Simulation summary

1. Zn$_2$HgSSe$_2$ (space group Cmc2$_1$): DFT (PBEsol) volume per atom 23.3 A^3/atom
2. Hf$_2$S$_3$ (hafnium sulfide) (space group C2/m): mBEEF volume per atom 19.5 A^3/atom
3. Co$_2$Al$_2$Si (cobalt aluminum silicide) (space group P-3m1): MACE-MPA-0 (machine-learned potential) volume per atom 13.0 A^3/atom
4. BaPbSnBiO$_6$ (space group F-43m): r2SCAN-L volume per atom 15.3 A^3/atom